DFT results

crystal, space group, system, experiment, method, calculated band gap [eV]
Mg-Zr-Cu compound Mg2ZrCu, P4/mmm, -, -, r²SCAN, 0.00
RhSbS, Pmn2_1, +1.5% strain applied along the [100] axis, -, HSEsol, 0.60
Ti-Co-Pd compound TiCo3Pd5, Imm2, -, -, PBEsol, 0.00
Cd3STe2, Imm2, in the unit cell of Hg3STe2, -, r²SCAN, 0.95
chalcopyrite ZnSnP2, I-42d, -1% biaxial strain in the (001) plane, unstrained ZnSnP2 (I-42d): band gap = 1.45 eV (298 K), B3LYP, 1.96
InCuGe2O6, R3, in the unit cell of CuInSn2O6, -, TM, 0.00
thallium gallium oxide (TlGaO2), Ima2, -, -, mBJ, 3.30
carbonyl sulfide, R3m, pressurized to 4.5 GPa, -, GW (G0W0@r2SCAN), 7.41
K4NiO4, C2/m, on the lattice of Rb4NiO4, -, HSE06, 1.42
strontium copper fluoride (Sr2CuF6), Cmce, -, -, HSE06, 5.51
Ga3N2As, R3, at 1.5 GPa, -, PBEsol, 0.00
Ti-Co-Pd compound Ti4CoPd, P4/mmm, -, -, r2SCAN+SOC, 0.00